Simulation summary

La3SbS3 [Cc] | r2SCAN meta-GGA | energy relative to competing phases 60 meV atom⁻¹
K2Cu9S6 [Amm2] | r2SCAN meta-GGA | energy relative to competing phases 38 meV atom⁻¹ | electronic DOS g(EF) 0.18 per eV per atom
TlSbO2 [P21/m] | r2SCAN+rVV10 | energy relative to competing phases 15 meV atom⁻¹
B2 LiMg [Pm-3m] | r2SCAN+rVV10 | energy relative to competing phases -8 meV atom⁻¹ | electronic DOS g(EF) 0.39 per eV per atom
Rh7Ga8 [Pm-3m] | r2SCAN meta-GGA | energy relative to competing phases 22 meV atom⁻¹ | electronic DOS g(EF) 0.28 per eV per atom
ScAlCO [P3m1] | r2SCAN+rVV10 | energy relative to competing phases 11 meV atom⁻¹
RbK3S4 [C2] | r2SCAN+rVV10 | energy relative to competing phases 24 meV atom⁻¹
Mg4Cu3As4 [P-42m] | r2SCAN meta-GGA | energy relative to competing phases 26 meV atom⁻¹
BaSrHf2O6 [I-42m] | r2SCAN meta-GGA | energy relative to competing phases 14 meV atom⁻¹
PrNiGe [P4/nmm] | r2SCAN meta-GGA | energy relative to competing phases 43 meV atom⁻¹ | electronic DOS g(EF) 0.81 per eV per atom
ThP2 [P21/m] | r2SCAN+rVV10 | energy relative to competing phases 8 meV atom⁻¹ | electronic DOS g(EF) 0.09 per eV per atom
Pd2Pt2Te [Cmcm] | r2SCAN meta-GGA | energy relative to competing phases 70 meV atom⁻¹ | electronic DOS g(EF) 1.05 per eV per atom
Cs3S5 [P1] | r2SCAN+rVV10 | energy relative to competing phases 26 meV atom⁻¹
LiLaSb [F-43m] | r2SCAN meta-GGA | energy relative to competing phases 213 meV atom⁻¹ | electronic DOS g(EF) 0.48 per eV per atom
InSbO4 [P21/c] | r2SCAN+rVV10 | energy relative to competing phases -98 meV atom⁻¹
BaRh4Al2As2 [I4/mmm] | r2SCAN meta-GGA | energy relative to competing phases 48 meV atom⁻¹
Pt2Ga2Ge [P63/mmc] | r2SCAN meta-GGA | energy relative to competing phases 16 meV atom⁻¹ | electronic DOS g(EF) 0.24 per eV per atom
Tl2Ba2Pb3F12 [C2/m] | r2SCAN meta-GGA | energy relative to competing phases 24 meV atom⁻¹
LuPt2Si2 [C2/m] | r2SCAN meta-GGA | energy relative to competing phases 31 meV atom⁻¹ | electronic DOS g(EF) 0.28 per eV per atom
SrCu5 [Cmcm] | r2SCAN meta-GGA | energy relative to competing phases 40 meV atom⁻¹ | electronic DOS g(EF) 0.33 per eV per atom
CaLaSi [P63/mmc] | r2SCAN meta-GGA | energy relative to competing phases 136 meV atom⁻¹ | electronic DOS g(EF) 0.64 per eV per atom
Li3TcO5 [P-1] | r2SCAN+rVV10 | energy relative to competing phases 35 meV atom⁻¹
AcThB2C2 [C2/m] | r2SCAN meta-GGA | energy relative to competing phases 38 meV atom⁻¹ | electronic DOS g(EF) 0.34 per eV per atom
Zn2P2SeS5 [P21/m] | HSE06+D3 | energy relative to competing phases 5 meV atom⁻¹